Computed values

Within r2SCAN on HSE06 geometries, the complex formed by a gallium-on-zirconium substitution and a carbon-on-oxygen substitution in monoclinic ZrO2 [#14] (charge 0, spin 1/2, on the O site with 3 Zr at a mean 2.09 Å, about C1 symmetry, nucleus: Ga with 3 O at 1.86 to 1.99 Å and 1 C at 1.92 Å, part of the defect, 1.92 Å from the atom with the most spin) (remark: this charge is never the stable one) is found to have a ⁶⁹Ga quadrupole coupling constant of -54.6 MHz and a N↑ − N↓ in the atom's Voronoi cell of 0.003 electrons.
Within r2SCAN+rVV10, initially bare Rh(111), after adsorbing 4.0 S per nm² (0.75 nm² cell) (remark: r2SCAN+rVV10's magnetism here may be an artefact) is found to have a mean Bader charge (added S bonded to 3 Rh, in an hcp hollow) of -0.28 e and a mean S-Rh bond length (added S bonded to 3 Rh, in an hcp hollow) of 2.243 Å.
Within r2SCAN on HSE06 geometries, an aluminum-on-yttrium substitution in cubic Y2O3 [#206] (charge -1, spin 1/2, on the Y site with 6 O at a mean 2.28 Å, about C1 symmetry, nucleus: O with 4 Y at 2.21 to 2.28 Å, 4.14 Å from the atom with the most spin) is found to have a N↑ − N↓ in the atom's Voronoi cell of 0.062 electrons.
Cr(CO)5⁻ formation from gaseous Cr(CO)5(NH3) by electron-induced dipolar dissociation with loss of NH3⁺ was studied in r2SCAN-D4//ωB97X-D3(BJ) (remark: not checked against measurements), where its thermodynamic threshold energy at 0 K equals 8.80 eV.
Within r²SCAN, a palladium-on-gallium substitution in 3C-GaP (total magnetic moment 1 μB for q = -2 and 0 μB for q = -3) (remark: such values missed their lab check) is found to have a Franck–Condon relaxation energy in charge state -2 after a vertical transition from charge state -3 of 0.16 eV, a Huang–Rhys factor in charge state -2, starting from the geometry of charge state -3 of 8.6, an effective mode energy in charge state -2, one-dimensional -2/-3 configuration coordinate of 17 meV, a Franck–Condon relaxation energy in charge state -3 after a vertical transition from charge state -2 of 0.15 eV, a Huang–Rhys factor in charge state -3, starting from the geometry of charge state -2 of 8.2 and an effective mode energy in charge state -3, one-dimensional -2/-3 configuration coordinate of 16 meV.
Within LAK on r2SCAN geometries, 1.3×10²¹ cm⁻³ Mn-doped SiC (polytype 4H, P63mc, Si-site dopant fraction 2.78%) (neutral dopants periodically arranged on quasi-cubic sites (4 C neighbors, symmetry 3m), undoped lattice constants from r2SCAN, SOC omitted) (remark: not checked against measurements; another form is close in energy, and other methods may prefer it) is found to have a doped-to-undoped conduction band velocity ratio at the filling level for one electron per dopant, corrected for supercell band folding of 0.96, an unfolded conduction-band spectral weight at the Fermi level expected for one electron per dopant of 79 %, a Mn character of the conduction band at the Fermi level corresponding to one electron per dopant of 8.9 % and a host CB weight on the substitution site before doping (at EF for one electron per dopant) of 1.7 %.
Within r2SCAN+rVV10, a shorted capacitor of polar (Pca21) Hf0.5Zr0.5O2 (001) between Mo(110) electrodes (8 cation planes thick, ordered alloy, bcc Mo strained to fit the film, abrupt single-domain model, polarization counted from cubic fluorite, polarized from bottom to top, with one added H atom between cation planes 1 and 2 from the bottom, one per 79 Å², neutral cell, planes counted from the interface that the polarization points away from) (remark: not checked against measurements) is found to have a Fermi-level density of states of cation layer 1 of 0.11 per eV per cation, a Fermi-level density of states of cation layer 2 of 0.0074 per eV per cation, a Fermi-level density of states of cation layer 3 of 0.00041 per eV per cation, a Fermi-level density of states of cation layer 4 of 3.4e-05 per eV per cation, a Fermi-level density of states of cation layer 5 of 5.6e-05 per eV per cation and a Fermi-level density of states of cation layer 6 of 0.00069 per eV per cation.
Within DD-PBE0 on HSE06 geometries, a tungsten-on-gallium substitution in wurtzite GaN [#186] (charge +2, spin 1/2, about Cs symmetry, nucleus: Ga with 4 N at 1.92 to 2.01 Å, 3.23 Å from the atom with the most spin) is found to have a ⁶⁹Ga quadrupole coupling constant of 24.7 MHz and a N↑ − N↓ in the atom's Voronoi cell of 0.015 electrons.
Within HSE06 + a hydrogenic model with r2SCAN's band mass, C on P's site in GaAl3P4 [P-43m] (an ordered alloy) (remark: not checked against measurements) is found to have a (0/1-) charge transition level above the VBM of 0.12 eV and a (0/1-) charge transition level below the CBM of 2.19 eV.
The reaction Si-O + CH3OH → Si-OCH3 + H-O of one molecule with one Si-O bond in OSG network (SiCOH) of composition Si30C10O55H30 with a third as many CH3 groups as silicon atoms (averaged over 3 representative bonds) was studied in rev-vdW-DF2 on r2SCAN+rVV10 geometries (remark: the same calculation in r2SCAN+rVV10 missed its lab check on reaction energies; the glass is a bond-switching model), where its ΔrE relative to the infinitely separated molecule and glass, negative if exoergic equals 0.37 eV.
W at the Ir(111)/bilayer graphene coincidence interface (1 solute per 0.83 nm², 13:16 surface-cell coincidence, twist 13.9°, graphene strain -0.5% and -0.5%) was studied in RPBE+D4 (remark: the same calculation in r2SCAN missed its lab check; an idealized interface, with no sites tried inside the graphene), where its W_sep(with solute) − W_sep(clean) per solute atom (Rice-Wang, solute on the graphene fracture surface) equals 9.47 eV.
the formation of [Ta(C3H2O4)(C3H3O4)(OH)3]⁻ and H2O from [TaO(C3H2O4)(OH)2(H2O)]⁻ and C3H4O4 in aqueous media (ligand, in any protonation state: malonate) was studied in r2SCAN-D4/SMD//B3LYP-D4 with 12 explicit outer waters (remark: not checked against measurements, and ωB97M-V/SMD's mean absolute error on binding constants is 2.5 log units), where its log K at 25 °C equals 2.1.
Within HSE, B on Li's site in ferroelectric LiTaO3 [R3c] (remark: the host's gap is unsure) is found to have a (2+/0) charge transition level below the CBM of 0.46 eV.
An O atom (bonded to 1 Hf at 2.05 Å and 2 W at 2.07 to 2.14 Å; 0.1 Å from the defect's centre; 1.4 Å outside the electrode's outer plane that the polarization points away from) at an O vacancy (1.4 Å outside the electrode's outer plane that the polarization points away from) in a stack of W(001)/orthorhombic Hf0.5Zr0.5O2/W(001) stack with 6.0 extra O atoms per nm² was studied in LAK ΔSCF on r2SCAN geometries (remark: atoms' shifts narrowly missed their lab check; one small model of the interface; the stack has a lower, rebuilt form; atoms move off their sites; the defect has rebonded away from its first site; the oxide's binding energies are probably too high), where its O 1s core-electron binding energy (CEBE) from the Fermi level, with one-line calibration to experiment equals 530.47 eV.
Within ωB97X-D3(BJ), the transition state of the gas-phase protolysis InCp + HBr → InBr + CpH (singlet-state reaction) is found to have a magnitude of the imaginary vibrational frequency of 945 cm-1 and a net Hirshfeld charge on the first reactant moiety of 0.13 e.
The complex formed by an oxygen vacancy and a gallium-on-tin substitution in tetragonal rutile SnO2 (charge +2, spin 1/2, about Cs symmetry, nucleus: Sn with 6 O at 2.05 to 2.11 Å, 4.7 Å from the atom with the most spin, mean of 2 alike) was studied in DD-PBE0 on HSE06 geometries, where its N↑ − N↓ in the atom's Voronoi cell equals 0.000 electrons.
Within r²SCAN, chromium diffusion via vacancies in hexagonal Ti3SiC2 [#194] (replacing silicon, with a silicon-site vacancy as its partner) is found to have a Bader atomic charge of chromium in the transition-state configuration of -0.24 e, a magnetic moment of Cr at the transition state of 3.18 Bohr magnetons, a V_rel (saddle point) of 3.9 Å3, a d_min(Cr-Ti) at the TS of 2.45 Å and a d_min(Cr-Si) at the TS of 2.50 Å.
A carbon-on-oxygen substitution in α-Al2O3 (total magnetic moment 2 μB for q = 0 and 1 μB for q = -1) was studied in DD-r2SCAN, where its (0/1-) charge transition level above the VBM equals 4.88 eV and its (0/1-) charge transition level below the CBM equals 5.27 eV.
Within HSE, an oxygen vacancy (V_O) in the vicinity of the β-Ga2O3(-201)/amorphous SiO2 interface (distance to interface 2 = 1.3 Å, in a-SiO2, Si coordination number 2) (remark: one site in one model; shallow levels aren't counted) is found to have a stable charge state at EF = VBM of β-Ga2O3 of 2 e and a stable defect charge with Fermi energy at the conduction band bottom of β-Ga2O3 of 0.00 e.
Within r2SCAN with semicore states, an O atom (bonded to 4 Zn at 1.92 to 2.01 Å) in a-In-Zn-O (cation ratio In:Zn = 1:1) (undefected host, quenched structure no. 5) (remark: such values missed their lab check; a learned potential made the glass) is found to have a C_Q(¹⁷O) of -2.71 MHz.
The ligand transfer F* + Al(CH3)3 → CH3* + AlF(CH3)2, which hands CH3 to a top Sc atom (originally bonded to 5 F; already with 1 CH3 in place of as many F) on ScF3(100) surface at its five-coordinated site (1.62 nm² supercell) was studied in r2SCAN+rVV10, where its equilibrium length of the newly formed C-Sc bond in the optimized product structure equals 2.38 Å.
Cd on Ti's site in TiB2 [P6/mmm] was studied in optB86b-vdW on r2SCAN geometries (remark: not checked against measurements; may not be converged with the cell's size), where its dissolution energy of Cd with elemental bulk Cd and Ti as reference states equals 6.78 eV.
Within rev-vdW-DF2 on r2SCAN+rVV10 geometries, one Ar atom in Si-rich a-SiN:H with 13 at.% H (Si52N56H16 model) (remark: not checked against measurements; the glass is a bond-switching model) is found to have a median of ETS − E_gas for permeation over 5 cells (TS: highest point of the easiest path through the glass, gas: free-gas reference state) of 5.31 eV and a median Ea for diffusion (highest transition state on the easiest route through the glass vs. the most stable site, n = 5 cells) of 4.90 eV.
Within r²SCAN, diffusion of O on interstitial sites along the (011) twin boundary in TiSi2 of C54 type (lattice parameters labelled so that a < b < c) (remark: not checked against measurements) is found to have a migration energy barrier in the [100] direction of 1.11 eV, a migration energy barrier in the [01-1] direction of 0.78 eV, a lowest-direction migration energy relative to bulk of 0.32 eV and a migration barrier in the easiest direction minus the bulk's, plus the segregation energy of -0.47 eV.